DFT results

At the GAM level, RuCo6(10-11) surface (space group R-3) (12.4 Å thin film) shows a total magnetic moment per atom of 1.79 Bohr magnetons per atom.
According to r2SCAN+D3(BJ), a neutral Se antisite on the Mo site (next to 6 S) in Mo2V2S5Se3 (space group Pm) (24-atom supercell) has an average nearest-neighbor outward relaxation at the defect site of 0.120 Å and a maximum change in position of a host atom of 0.190 Å.
At the MACE-MPA-0 (machine-learned potential) level, a neutral Te-site vacancy (site 4 of 5) in Ge6STe5 (space group Pm) (24-atom cell, chemical potentials of the pure elements) shows a defect formation enthalpy ΔHf of 1.67 eV.
At the MACE-MPA-0 (machine-learned potential) level, Rh4NiPdZn6 (space group I4/mmm) shows a ΔHf of -0.41 eV per atom.